crystal & space group & case & method & remark & result \\
\hline
4H-silicon carbide & P63mc & (O_C–Ti_Si) defect complex, most stable configuration of each charge state & DFT-HSE06 & not checked against measurements & relaxation volume in charge state +2 with the Fermi level at the valence band maximum 2.6 Å³; relaxation volume of the defect with charge +2, electron chemical potential at the CBM 3.3 Å³; strain derivative of the defect formation energy, dE_f/dε, for biaxial tension in the (001) plane, q = +2, EF at the VBM -196 meV/%; strain derivative of the defect formation energy for uniaxial stress along [100] (tensile strain positive), charge state +2, EF at the VBM, minimum over defect orientations -99 meV/%; upper limit over orientations of the formation energy vs. tensile strain slope, uniaxial stress along [100], charge +2, Fermi energy at the valence band edge -35 meV/% \\
ZnTe & F-43m & Bi on Zn's site, in its lowest form at each charge & DFT-HSE06 & not checked against measurements & relaxation volume in charge state 0 27.6 Å³; slope of the defect formation energy versus biaxial strain in the (001) plane (tensile positive) for charge state 0 -76 meV/%; strain sensitivity of the defect formation energy under [110] uniaxial tensile stress, signed minimum over orientations (q = 0) -46 meV/%; strain derivative of the defect formation energy for uniaxial stress along [110] (tensile strain positive), charge state 0, maximum over defect orientations -28 meV/% \\
cubic magnesium oxide (MgO) & Fm-3m & Pd_i, in the lowest-energy configuration along its migration path & DFT-PBEsol & not checked against measurements & relaxation volume in charge state 0 32.7 Å³ \\
alpha-quartz GeO2 & P3121 & interstitial La, in the lowest form on its migration path & DFT-PBEsol & a rival form or path lies close; depends on the cell's size; not checked against measurements & relaxation volume in charge state +3 with the Fermi level at the valence band maximum 24.3 Å³; relaxation volume of the defect with charge +3, electron chemical potential at the CBM 39.2 Å³ \\
diamond cubic Si & Fd-3m & Pt on Si's site next to S on Si's site, in its lowest form at each charge & DFT-HSE06 & the spin is unsure & relaxation volume in charge state 0 -4.7 Å³; slope of the defect formation energy versus biaxial strain in the (001) plane (tensile positive) for charge state 0 36 meV/%; strain sensitivity of the defect formation energy under [110] uniaxial tensile stress, signed minimum over orientations (q = 0) -15 meV/%; strain derivative of the defect formation energy for uniaxial stress along [110] (tensile strain positive), charge state 0, maximum over defect orientations 49 meV/% \\
diamond-cubic germanium & - & (Al_Ge–P_Ge) defect complex, most stable configuration of each charge state & DD-r2SCAN & - & relaxation volume in charge state 0 -2.7 Å³; slope of the defect formation energy versus biaxial strain in the (001) plane (tensile positive) for charge state 0 16 meV/%; strain sensitivity of the defect formation energy under [110] uniaxial tensile stress, signed minimum over orientations (q = 0) 6 meV/%; strain derivative of the defect formation energy for uniaxial stress along [110] (tensile strain positive), charge state 0, maximum over defect orientations 9 meV/% \\
cubic titanium carbide & - & Be_Ti & DFT-PBEsol & not checked against measurements & relaxation volume ΔV_rel -1.6 Å³; rate of change of formation energy with (001) in-plane biaxial tensile strain 40 meV/%; formation energy change per unit tensile strain under [100] uniaxial stress 17 meV/% \\
monoclinic gallium oxide & - & (Be_Ga–S_O) defect complex, most stable configuration of each charge state & DD-r2SCAN & not checked against measurements & relaxation volume in charge state +3 with the Fermi level at the valence band maximum 9.7 Å³; relaxation volume of the defect with charge +3, electron chemical potential at the CBM 31.3 Å³; strain derivative of the defect formation energy, dE_f/dε, for biaxial tension in the (001) plane, q = +3, EF at the VBM 67 meV/%; strain coefficient of the formation energy for uniaxial stress along [100], tension positive, charge state q = +3, EF = VBM 108 meV/% \\
wurtzite gallium nitride & - & (Mg_Ga–S_N) defect complex, most stable configuration of each charge state & DFT-HSE06 & not checked against measurements & relaxation volume in charge state 0 14.3 Å³; slope of the defect formation energy versus biaxial strain in the (001) plane (tensile positive) for charge state 0 -311 meV/%; strain coefficient of the formation energy for uniaxial stress along [100], tension positive, charge state q = 0 -106 meV/% \\
Ti5Si3 & P63/mcm & interstitial O next to a vacancy of Ti, vacancy on the 6g Ti site & DFT-r2SCAN & - & defect relaxation volume (192-site supercell) -2.5 Å³; minimum interatomic distance between the defect atom and Ti 2.06 Å; offset of the O atom from the centre of the vacant lattice site 2.45 Å \\
cubic cuprous oxide (Cu2O) & Pn-3m & (Cl_O–Va_O) defect complex, most stable configuration of each charge state & DFT-r2SCAN & not checked against measurements & relaxation volume in charge state -1 with the Fermi level at the valence band maximum -14.3 Å³; relaxation volume of the defect with charge -1, electron chemical potential at the CBM -17.3 Å³; lowest (most negative or least positive) strain derivative of the formation energy among defect orientations, (001) biaxial tension, charge state -1, Fermi level at the valence band maximum 11 meV/%; (dE_f/dε_∥)_max over orientations, (001) biaxial strain, tension positive, q = -1, EF = E_VBM 65 meV/%; strain derivative of the defect formation energy for uniaxial stress along [110] (tensile strain positive), charge state -1, EF at the VBM, minimum over defect orientations -49 meV/%; upper limit over orientations of the formation energy vs. tensile strain slope, uniaxial stress along [110], charge -1, Fermi energy at the valence band edge 75 meV/% \\
zinc-blende gallium arsenide & - & Au_Ga, most stable configuration of each charge state & DFT-HSE06 & - & relaxation volume in charge state -2 with the Fermi level at the valence band maximum 6.1 Å³; relaxation volume of the defect with charge -2, electron chemical potential at the CBM -31.4 Å³; strain derivative of the defect formation energy, dE_f/dε, for biaxial tension in the (001) plane, q = -2, EF at the VBM -32 meV/%; strain coefficient of the formation energy for uniaxial stress along [110], tension positive, charge state q = -2, EF = VBM -16 meV/% \\